Computed values

When Hf4Co2Cu [R-3m, No. 166] is calculated with MACE-MPA-0 (machine-learned potential), the C44 is 56.65 GPa, the Poisson's ratio (Voigt–Reuss–Hill average) is 0.346, the polycrystalline longitudinal sound velocity is 3.853 km/s, the speed of sound (shear waves, polycrystal) is 1.871 km/s and the Debye temperature from elastic wave velocities is 240.2 K.

We ran DFT-PBEsol on Pb2LiCuS2F2 [P-4m2, No. 115] (biaxially strained by -1.2% in the (001) plane) and found that its V/N is 16.6 Å^3/atom.

We ran DFT-HSE06 on Ti6IrGa2 [P-62m] and found that its calculated energy band gap is 0.00 eV.

We ran DFT-HSE06 on Nb6MnMg [Pm-3, No. 200] (uniaxially strained by -2.4% along [111]) and found that its calculated energy band gap is 0.00 eV.